DFT results

HSE06 gives monoclinic HfMoN₆Zr₄ (space group Pm) (-1.2% [001] uniaxial strain) a calculated bandgap energy of 0.00 eV. PBEsol predicts that ErAsO4 (space group I41/a) (remark: doubtful: the run may have ended in a false, metastable or unconverged electronic or spin state) has a calculated bandgap energy of 0.00 eV.